Ti2GaC MAX phase (P63/mmc), dilute Co solute by r²SCAN (remark: it replaces Ga; with a chemical potential of -0.89 eV for the replaced atom) → solution energy relative to the elemental solute 1.24 eV